DFT results

1. aqueous oxidation of the Ge-Ge bond of GeH2(GeH3)-GeH3 (a cluster model of germanium) by H2O2 with HF, microsolvated by 3 additional waters, 1 M etchant with its components preassociated, oxidation in a single step: B3LYP-D4/C-PCM (remark: this method missed its lab check; B3LYP-D4 and ωB97M-V disagree, so the saddle may be misplaced; ωB97M-V's barriers for Ge and SiGe are far above those from measured etch rates) Gibbs free energy rise ΔG (25 °C, between the two barrier-defining points of ωB97M-V) 137.2 kJ mol⁻¹
2. aqueous cleavage of the Si-N bond of Si(NH2)2F-NHSiH3 (a cluster model of silicon nitride) by acetic acid, extra explicit waters: 3, etchant: 1 M, mechanism: associative: B3LYP-D4/C-PCM (remark: this method missed its lab check; probably overstates the barrier, as another protonated group would leave first; ωB97M-V's Si-N barriers are far below those from measured etch rates) Gibbs free energy rise ΔG (25 °C, between the two barrier-defining points of ωB97M-V) 47.8 kJ mol⁻¹
3. aqueous oxidation of the Si-Si bond of SiH2(OH)-Si(GeH3)3 (a cluster model of SiGe) by HO2⁻, 3 additional explicit water molecules, 1 M etchant, stepwise oxidation: B3LYP-D4/C-PCM (remark: this method missed its lab check) Gibbs free energy rise ΔG (25 °C, between the two barrier-defining points of ωB97M-V) 43.3 kJ mol⁻¹
4. etch reaction of Si(SiH$_{3}$)F$_{2}$-SiH$_{3}$ with NH$_{4}$⁺/F⁻ (silicon cluster model, Si-Si bond breaking, aqueous), microsolvated by 3 additional H2O, c(preassociated etchant) = 1 mol/L, associative path: B3LYP-D4/C-PCM (remark: this method missed its lab check) Gibbs free energy rise ΔG (25 °C, between the two barrier-defining points of ωB97M-V) 80.2 kJ mol⁻¹
5. aqueous Si-N scission with HF as the etching species (Si(OH)$_{3}$-NHSi(CH$_{3}$)$_{3}$ cluster for SiCN), extra explicit waters: 3, etchant: 1 M, mechanism: associative: B3LYP-D4/C-PCM (remark: this method missed its lab check; ωB97M-V's Si-N barriers are far below those from measured etch rates) Gibbs free energy rise ΔG (25 °C, between the two barrier-defining points of ωB97M-V) 28.5 kJ mol⁻¹
6. HF$_{2}$⁻-mediated Si–N bond breaking in the Si(NH$_{2}$)$_{2}$F-NHSiH$_{3}$ cluster model of silicon nitride in water, extra explicit waters: 4, etchant: 1 M, mechanism: associative: B3LYP-D4/C-PCM (remark: this method missed its lab check; probably overstates the barrier, as another protonated group would leave first; another path, with a much lower barrier, may be taken instead; ωB97M-V's Si-N barriers are far below those from measured etch rates) Gibbs free energy rise ΔG (25 °C, between the two barrier-defining points of ωB97M-V) 60.1 kJ mol⁻¹
7. the aqueous cleavage of the Ta-O bond of TaO(OH)2-OTaO(OH)2 (a cluster model of Ta2O5) by water, 3 further explicit waters, in pure water, hydrolysis: B3LYP-D4/C-PCM (remark: this method missed its lab check; the metal has fewer neighbors than in many solids, so may react far more easily than its film; the metal may hold too few waters; ωB97M-V's barriers on metals are below measured ones; forms with a further bridge, which can be much lower, were left out) Gibbs free energy rise ΔG (25 °C, between the two barrier-defining points of ωB97M-V) 55.3 kJ mol⁻¹
8. the aqueous cleavage of the W-O bond of WO2(OH)-OWO2OH (a cluster model of WO3) by HF2⁻ with NH4⁺, 3 further explicit waters, etchant at 1 mol/L, its parts already together, a path on which the metal first binds the new group: B3LYP-D4/C-PCM (remark: this method missed its lab check; the metal has fewer neighbors than in many solids, so may react far more easily than its film; the metal may hold too few waters; ωB97M-V's barriers on metals are below measured ones; forms with a further bridge, which can be much lower, were left out) Gibbs free energy rise ΔG (25 °C, between the two barrier-defining points of ωB97M-V) 52.5 kJ mol⁻¹
9. aqueous cleavage of the Ge-N bond of Ge(OH)3-NHGeH3 (a cluster model of germanium oxynitride) by HF, extra explicit waters: 3, etchant: 1 M, mechanism: associative: B3LYP-D4/C-PCM (remark: this method missed its lab check) Gibbs free energy rise ΔG (25 °C, between the two barrier-defining points of ωB97M-V) 44.6 kJ mol⁻¹
10. aqueous cleavage of the Si-N bond of Si(NH2)2F-NHSiH3 (a cluster model of silicon nitride) by HO2⁻ (keeping its O-O bond), extra explicit waters: 3, etchant: 1 M, mechanism: associative: B3LYP-D4/C-PCM (remark: this method missed its lab check; probably overstates the barrier, as another protonated group would leave first; ωB97M-V's Si-N barriers are far below those from measured etch rates) Gibbs free energy rise ΔG (25 °C, between the two barrier-defining points of ωB97M-V) 40.0 kJ mol⁻¹
11. aqueous reaction in which H$_{2}$O$_{2}$ combined with HF oxidizes the silicon–silicon bond of Si(SiH$_{3}$)$_{2}$(OH)-SiH$_{3}$ (a molecular model of silicon), microsolvated by 3 additional waters, 1 M etchant with its components preassociated, oxidation in a single step: B3LYP-D4/C-PCM (remark: this method missed its lab check) Gibbs free energy rise ΔG (25 °C, between the two barrier-defining points of ωB97M-V) 96.0 kJ mol⁻¹
12. aqueous cleavage of the Si-O bond of C8H24O4Si4 (SMILES C[Si]1(C)O[Si](C)(C)O[Si:1](C)(C)[O:2][Si](C)(C)O1, between its mapped atoms) by OH⁻, extra explicit waters: 3, etchant: 1 M, mechanism: associative: B3LYP-D4/C-PCM (remark: this method missed its lab check) Gibbs free energy rise ΔG (25 °C, between the two barrier-defining points of ωB97M-V) 100.1 kJ mol⁻¹
13. Si–Br bond rupture by F⁻(aq) in the post-halogen-etch silicon model cluster SiH$_{2}$(SiH$_{3}$)–Br, extra explicit waters: 3, etchant: 1 M, mechanism: associative: B3LYP-D4/C-PCM (remark: this method missed its lab check; rough, as its top isn't a saddle) Gibbs free energy rise ΔG (25 °C, between the two barrier-defining points of ωB97M-V) 36.2 kJ mol⁻¹
14. reaction in water in which H$_{2}$O$_{2}$, acting with the F⁻ anion, oxidizes the Ge–Si bond of Ge(SiH$_{3}$)(OH)$_{2}$-SiH$_{3}$ (a molecular model of SiGe), stepwise oxidation by 1 molar preassociated etchant with 3 added explicit waters: B3LYP-D4/C-PCM (remark: this method missed its lab check; ωB97M-V's barriers for Ge and SiGe are far above those from measured etch rates) Gibbs free energy rise ΔG (25 °C, between the two barrier-defining points of ωB97M-V) 45.5 kJ mol⁻¹
15. the aqueous cleavage of the Si-N bond of Si(NHSiH3)(OH)2-NHSiH3 (a cluster model of silicon nitride) by water (helped by H3PO4), 3 further explicit waters, etchant at 1 mol/L, associative path: B3LYP-D4/C-PCM (remark: this method missed its lab check; ωB97M-V's Si-N barriers are far below those from measured etch rates) Gibbs free energy rise ΔG (25 °C, between the two barrier-defining points of ωB97M-V) 45.4 kJ mol⁻¹
16. aqueous Al-Sb scission with H$_{3}$PO$_{4}$ as the etching species (Al(OH)$_{2}$(H$_{2}$O)-SbH$_{2}$ cluster for AlSb), 3 additional explicit H₂O, etchant at 1 mol L⁻¹, path starting with binding of the new group at the metal center: B3LYP-D4/C-PCM (remark: this method missed its lab check; the metal has fewer neighbors than in many solids, so may react far more easily than its film; the metal may hold too few waters; ωB97M-V's barriers on metals are below measured ones) Gibbs free energy rise ΔG (25 °C, between the two barrier-defining points of ωB97M-V) 43.1 kJ mol⁻¹
17. aqueous cleavage of the Ge-Si bond of GeH-Si at a corner of a ten-atom cage cut from silicon and capped with H, as on a (111) face, with Si elsewhere (a cluster model of SiGe) by HF2⁻, direct reaction in 1 M etchant without forming an adduct, 3 extra explicit solvent waters: B3LYP-D4/C-PCM (remark: this method missed its lab check; ωB97M-V's barriers for Ge and SiGe are far above those from measured etch rates) Gibbs free energy rise ΔG (25 °C, between the two barrier-defining points of ωB97M-V) 184.4 kJ mol⁻¹
18. HCl-induced splitting of the Si–N bond in a water-solvated silicon nitride cluster (Si(NH$_{2}$)$_{3}$-NH$_{2}$), reactants plus 3 explicit H2O, preformed etchant complex conc. 1 M, direct non-adduct route: B3LYP-D4/C-PCM (remark: this method missed its lab check; a lower path may exist; ωB97M-V's Si-N barriers are far below those from measured etch rates) Gibbs free energy rise ΔG (25 °C, between the two barrier-defining points of ωB97M-V) 64.4 kJ mol⁻¹
19. cleavage of the Ga–O bond of [Ga(OH)$_{3}$-OSi(OH)$_{3}$]⁻ (a cluster model for gallium silicate) by OH⁻ in water, microsolvated by 3 additional H2O, c(etchant) = 1 mol/L, bond hydrolysis: B3LYP-D4/C-PCM (remark: this method missed its lab check; continuum solvation is poor at so high a charge; the metal has fewer neighbors than in many solids, so may react far more easily than its film; the metal may hold too few waters; ωB97M-V's barriers on metals are below measured ones; forms with a further bridge, which can be much lower, were left out) Gibbs free energy rise ΔG (25 °C, between the two barrier-defining points of ωB97M-V) 45.7 kJ mol⁻¹
20. aqueous cleavage of the Si-N bond of Si(OH)2-NH in the ring Si(OH)2NH(SiH2NH)3 (a cluster model of silicon nitride) by water, extra explicit H2O: 3, medium: pure water, mechanism: associative: B3LYP-D4/C-PCM (remark: this method missed its lab check; a lower path may exist; ωB97M-V's Si-N barriers are far below those from measured etch rates) Gibbs free energy rise ΔG (25 °C, between the two barrier-defining points of ωB97M-V) 93.5 kJ mol⁻¹
21. the aqueous cleavage of the Si-O bond of SiF3-OSi(OH)F2 (a cluster model of SiO2) by H3PO4, 3 further explicit waters, etchant at 1 mol/L, associative path: B3LYP-D4/C-PCM (remark: this method missed its lab check) Gibbs free energy rise ΔG (25 °C, between the two barrier-defining points of ωB97M-V) 53.8 kJ mol⁻¹
22. the aqueous cleavage of the Si-Si bond of Si(OH)3-SiH3 (a cluster model of silicon) by F⁻, 6 further explicit waters, etchant at 1 mol/L, associative path: B3LYP-D4/C-PCM (remark: this method missed its lab check) Gibbs free energy rise ΔG (25 °C, between the two barrier-defining points of ωB97M-V) 61.2 kJ mol⁻¹
23. aqueous cleavage of the Si-Si bond of SiH2(OH)-SiH2BH3⁻ (a cluster model of boron-doped silicon) by F⁻, extra explicit waters: 3, etchant: 1 M, mechanism: associative: B3LYP-D4/C-PCM (remark: this method missed its lab check; continuum solvation is poor at so high a charge) Gibbs free energy rise ΔG (25 °C, between the two barrier-defining points of ωB97M-V) 146.8 kJ mol⁻¹
24. aqueous cleavage of the Sn-O bond of Sn(OH)3-OIn(OH)2(H2O) (a cluster model of an oxide of In, Ga, Zn or Sn, such as IGZO or ITO) by water, hydrolysis pathway, in pure water, 3 extra water molecules treated explicitly: B3LYP-D4/C-PCM (remark: this method missed its lab check; the metal has fewer neighbors than in many solids, so may react far more easily than its film; the metal may hold too few waters; ωB97M-V's barriers on metals are below measured ones; forms with a further bridge, which can be much lower, were left out) Gibbs free energy rise ΔG (25 °C, between the two barrier-defining points of ωB97M-V) 47.7 kJ mol⁻¹
25. Si–Si bond rupture in aqueous medium with OH⁻ as the etching species (silicon represented by the cluster SiH(SiH$_{3}$)F–SiH$_{3}$), extra explicit waters: 3, etchant: 1 M, mechanism: associative: B3LYP-D4/C-PCM (remark: this method missed its lab check; rough, as its top isn't a saddle) Gibbs free energy rise ΔG (25 °C, between the two barrier-defining points of ωB97M-V) 38.6 kJ mol⁻¹
26. combined attack of H$_{3}$PO$_{4}$(aq) and H$_{3}$O⁺(aq) that cleaves the Si–N bond in silicon nitride modeled as the cluster Si(NH$_{2}$)$_{3}$-NHSiH$_{3}$, microsolvated by 3 additional H2O, c(preassociated etchant) = 1 mol/L, associative path: B3LYP-D4/C-PCM (remark: this method missed its lab check; probably overstates the barrier, as another protonated group would leave first; ωB97M-V's Si-N barriers are far below those from measured etch rates) Gibbs free energy rise ΔG (25 °C, between the two barrier-defining points of ωB97M-V) 38.2 kJ mol⁻¹
27. the aqueous cleavage of the Ga-Sb bond of Ga(OH)2(H2O)-SbH2 (a cluster model of GaSb) by water, 3 further explicit waters, in pure water, hydrolysis: B3LYP-D4/C-PCM (remark: this method missed its lab check; the metal has fewer neighbors than in many solids, so may react far more easily than its film; the metal may hold too few waters; ωB97M-V's barriers on metals are below measured ones) Gibbs free energy rise ΔG (25 °C, between the two barrier-defining points of ωB97M-V) 100.3 kJ mol⁻¹
28. Ge–O scission in Ge(OH)$_{3}$-OH(aq) by F⁻(aq), extra explicit waters: 3, etchant: 1 M, mechanism: associative: B3LYP-D4/C-PCM (remark: this method missed its lab check) Gibbs free energy rise ΔG (25 °C, between the two barrier-defining points of ωB97M-V) 66.2 kJ mol⁻¹
29. Si-F bond cleavage in Si(SiH$_{3}$)$_{3}$-F (cluster model of halogen-etched Si) by aqueous OH⁻, extra explicit waters: 6, etchant: 1 M, mechanism: associative: B3LYP-D4/C-PCM (remark: this method missed its lab check; rough, as its top isn't a saddle) Gibbs free energy rise ΔG (25 °C, between the two barrier-defining points of ωB97M-V) 25.6 kJ mol⁻¹
30. reaction of the H$_{2}$PO$_{4}$⁻ anion with Si(OSiH$_{3}$)$_{3}$–OH (model compound for SiO$_{2}$) that cleaves the Si–O linkage in water, extra explicit waters: 3, etchant: 1 M, mechanism: associative: B3LYP-D4/C-PCM (remark: this method missed its lab check) Gibbs free energy rise ΔG (25 °C, between the two barrier-defining points of ωB97M-V) 58.8 kJ mol⁻¹
31. the aqueous cleavage of the Si-O bond of Si-OH at a corner of the cube Si8O12, whose other corners bear H (a cluster model of SiO2) by HF2⁻, 3 further explicit waters, etchant at 1 mol/L, associative path: B3LYP-D4/C-PCM (remark: this method missed its lab check) Gibbs free energy rise ΔG (25 °C, between the two barrier-defining points of ωB97M-V) 60.4 kJ mol⁻¹
32. the aqueous cleavage of the Si-O bond of Si(OH)2-O in the ring Si(OH)2O(SiH2O) (a cluster model of strained SiO2) by HF, 3 further explicit waters, etchant at 1 mol/L, associative path: B3LYP-D4/C-PCM (remark: this method missed its lab check) Gibbs free energy rise ΔG (25 °C, between the two barrier-defining points of ωB97M-V) 24.7 kJ mol⁻¹